Simulation summary

G0W0@ωB97X-D3(BJ)//ωB97X-D3(BJ) predicts that gaseous GeMeBr (name: bromo(methyl)germanium) (remark: not checked against measurements) has a binding energy of occupied level 6 counted down from the HOMO, degenerate levels counted once of 22.6 eV and a binding energy of occupied level 7 counted down from the HOMO, degenerate levels counted once of 23.8 eV.